Q: What does r²SCAN+rVV10 give for a (22-1)-oriented As3In5Se3 surface (Cm, #8)?
A: The surface energy per unit area is 0.68 J/m².

Task: estimate the r2SCAN meta-GGA result for Mg5S4Se (I4/mmm, #139).
Answer: mass density 3.00 g/cm3, formation energy ΔE_cp relative to the most competing phases 13 meV per atom and cohesive energy 3.91 eV atom⁻¹

Q: What does r²SCAN+rVV10 give for a (210)-oriented α-P4S3 surface?
A: The surface energy per unit area is 0.14 J/m².

Q: What does r²SCAN+rVV10 give for a (110)-oriented Hg4S3Se surface (Pmn2_1, #31)?
A: The surface energy per unit area is 0.27 J/m².

Task: estimate the TASK result for cubic perovskite BaO3Sn.
Answer: theoretical energy difference ΔE_g between the smallest direct and fundamental band gaps in TASK 0.51 eV

Q: What does a hydrogen-like model (on r²SCAN+rVV10's band mass) give for interstitial Li in PbSnTe2 (P4/mmm) (remark: a hydrogen-like estimate)?
A: The depth of the donor charge transition level from the CBM is 0.00 eV and the distance of the deepest charge transition level from the closer band edge is 0.00 eV.

Q: What does r2SCAN meta-GGA give for AsO4SrTl (P2_12_12_1, #19)?
A: The mass density is 6.46 g/cm3, the formation energy ΔE_cp relative to the most competing phases is 6 meV per atom and the cohesive energy is 4.59 eV atom⁻¹.

Q: What does r2SCAN meta-GGA give for B4Co5Sc2 (Pbam, #55)?
A: The largest atomic magnetic moment is 1.20 μB, the saturation magnetic polarisation J_s is 0.43 T, the spin polarization ratio at the Fermi energy (absolute value) is 22 % and the energy of the lowest non-ferromagnetic order relative to the ferromagnetic state is 32 meV per magnetic atom.